Calculated properties

Task: estimate the rev-vdW-DF2 result for SiH2Br(ads) → SiHBr(ads) + H(ads) on C54-TiSi2(131) (Si/Ti termination, a < b < c) (remark: the barrier may be too low, as DFT didn't follow the whole path).
Answer: Si-H bond length in the transition state (breaking bond) 2.10 Å, rigid-slab imaginary frequency at the first-order saddle point, given as a positive number 188 cm⁻¹, q_Bader(ads) at the TS -0.87 e and change in forward activation energy on including zero-point energy -0.08 eV